Within MS0, a neutral C-on-B antisite (next to 2 B and 1 C) in LuB2C in Pbam (32-atom cell, from the pure elements) (remark: doubtful: it includes the strain energy of another functional's geometry) is found to have a formation enthalpy of 1.50 eV.

A neutral N vacancy (next to 1 Ge and 3 Zr) in Zr3Ge2SiN8 in Imm2 (28-atom cell, from the pure elements) was studied in optB86b-vdW (remark: doubtful: it includes the strain energy of another functional's geometry), where its formation enthalpy equals 2.54 eV.

Within MACE-MPA-0+D3(BJ) (machine-learned potential), a neutral indium-on-gallium antisite defect (site 4 of 7) in InGa$_{7}$TeSe$_{7}$ in P3m1 (relative to the pure elements, supercell of 48 atoms) is found to have a formation enthalpy of 0.24 eV.

Within r2SCAN, neutral boron in an interstitial position in Ti$_{6}$NO in P$\bar{3}$1c (relative to the pure elements, supercell of 64 atoms) is found to have a formation enthalpy of -0.75 eV.

A neutral La vacancy (next to 4 Au and 3 Pt) in La4Pt3Au in Pmm2 (32-atom cell, from the pure elements) was studied in HSE06 (remark: doubtful: it includes the strain energy of another functional's geometry), where its formation enthalpy equals 2.78 eV.

Neutral nitrogen in an interstitial position in La$_{2}$RhSi$_{3}$ in P6/mmm (relative to the pure elements, supercell of 24 atoms) was studied in r2SCAN, where its formation enthalpy equals -0.10 eV.

Within PET-OMat-S (machine-learned potential), a neutral sulfur interstitial in Cd$_{6}$SSe$_{2}$Te$_{3}$ in P$\bar{4}$m2 (relative to the pure elements, supercell of 24 atoms) is found to have a formation enthalpy of 1.03 eV.

Within PBEsol, a neutral thallium-on-tellurium antisite defect (next to 3 Ti) in TlCuTiTe$_{3}$ in P$\bar{1}$ (relative to the pure elements, supercell of 36 atoms) is found to have a formation enthalpy of 1.73 eV.

A neutral selenium-on-tellurium antisite defect in Sn$_{2}$Se$_{3}$Te in Pm (relative to the pure elements, supercell of 24 atoms) was studied in HSE06+D3(BJ) (remark: doubtful: it includes the strain energy of another functional's geometry), where its formation enthalpy equals -0.47 eV.

A neutral magnesium interstitial in MgYSn$_{2}$ in I$\bar{4}$2m (relative to the pure elements, supercell of 32 atoms) was studied in PET-OMAD-S (machine-learned potential), where its formation enthalpy equals 1.01 eV.

Within r2SCAN+rVV10, a neutral tungsten-on-molybdenum antisite defect in WMoRu$_{5}$Co in Amm2 (relative to the pure elements, supercell of 32 atoms) is found to have a formation enthalpy of -0.01 eV.

A neutral copper-on-germanium antisite defect in CuGe in P6$_{3}$/mmc (germanium-rich, 32 atoms/cell) was studied in PBEsol, where its formation enthalpy equals 0.66 eV.

Within PBEsol, the neutral copper vacancy (site 2 of 2) in Ba$_{2}$Cu$_{3}$O$_{5}$ in Cmmm (relative to the pure elements, supercell of 50 atoms) is found to have a formation enthalpy of 1.12 eV.

A neutral Zn vacancy in Sr2ZnO3 in Immm (30-atom cell, from the pure elements) was studied in SevenNet-0 (machine-learned potential), where its formation enthalpy equals 3.27 eV.

Within r2SCAN, a neutral Fe-on-Si antisite in ZrFe2Si in Fm-3m (32-atom cell, from the pure elements) is found to have a formation enthalpy of 2.43 eV.

A neutral Y interstitial in Be2Y2SiO7 in P-421m (48-atom cell, from the pure elements) was studied in r2SCAN, where its formation enthalpy equals 7.98 eV.